First-principles data

- hafnium zirconium carbide Hf4Zr3C7 in R3m, no. 160, neutral Hf vacancy (V(Hf)) (site 2 of 4), 42-atom host supercell: DFT-r2SCAN mean outward relaxation of the nearest neighbours around the defect 0.134 Å, maximum displacement of a host atom from its unrelaxed position 0.141 Å
- MnAsSeS3 in P-1, no. 2: PBEsol+DMFT largest local d moment surviving at long times in the paramagnet 2.527 Bohr magnetons, largest unscreened (instantaneous) d-shell local moment 2.901 Bohr magnetons
- Ge3S2Se in P2_1/m, no. 11, Te substituting for S (Te(S)) (site 2 of 2), 1 in every 8 substituted: r²SCAN+rVV10 lattice parameter a 5.824 Å, b 3.705 Å, lattice parameter c 12.57 Å, average distance from the impurity site to the 3 nearest atoms 2.761 Å, relative variation of the volume per atom 3.142 %
- Zr-Cu compound ZrCu3 in C2/m, no. 12, neutral antisite Cu on the Zr sublattice (Cu(Zr)) (16-fold site), 36-atom host supercell: DFT-PBEsol electronic density of states near the Fermi level (within about 0.4 eV) 0.788 states/eV per atom
- Pd-Ni compound PdNi3 in R-3m, no. 166, (10-10) face, t_film = 4.4 Å: DFT-r2SCAN net magnetization 0.74 Bohr magnetons per atom
- WMoGeSi3 in P4/mmm, no. 123, Fe substituting for W (Fe(W)) (next to 2 Ge and 8 Si), 1 in every 8 substituted: DFT-PBEsol substitutional energy 1.02 eV
- Ag-Cu compound Ag4Cu in Cmcm, no. 63, (100) face, t_film = 7.9 Å: HSEsol work function Φ 4.06 eV
- IrIn in C2/m: DFT-r2SCAN atomic volume 18.2 Å³ per atom
- IrSbTe in Pca2_1, no. 29: MACE-MPA-0 (machine-learned potential) Debye temperature ΘD from the average sound velocity 304.2 K
- scandium zirconium nitride Sc3Zr5N8 in R-3m, no. 166: SOGGA electronic density of states near the Fermi level (within about 0.4 eV) 0.272 states/eV per atom
- Ru-Ni-Al compound Ru3NiAl6 in Amm2, no. 38, (010) face, t_film = 8.6 Å: DFT-HSE06 (remark: doubtful: it includes the strain energy of another functional's geometry) surface energy σ 1.97 J m-2
- Mg-Hf-Pd compound MgHf2Pd9 in P4/mmm, no. 123, Zn substituting for Pd (Zn(Pd)) (site 2 of 4), 1 in every 18 substituted: r²SCAN+SOC electronic density of states near the Fermi level (within about 0.4 eV) 0.261 states/eV per atom